SOGGA predicts that BiSc6Sb3Te2 in C2, #5 (remark: doubtful: it includes the strain energy of another functional's geometry) has a Sc3Sb2Te–Sc3Bi2Te mixing energy (C2/c endmembers as reference) of -0.070 meV per atom.